DFT results

Compound & Symmetry & Case & Theory & Remark & Theoretical band gap [eV] \\
\hline
Ir$_2$Ti$_2$Mg & - & slab model of the (101) surface, slab thickness of about 11 Å, indexed in the ordered cell, Ir atoms nearest the surface replaced with Ru & optPBE-vdW & - & 0.0 \\
double perovskite IrLa$_2$MgO$_6$ & - & - & HSE06 & doubtful & 1.2 \\
Sn$_2$CdPbSe$_3$S & Cm & - & HSE06 & - & 0.6 \\
ordered Ta$_{0.5}$Nb$_{0.5}$C(11$\bar{2}$0) surface & R3m & thickness t = 4.6 Å & HSE06 & - & 0.0 \\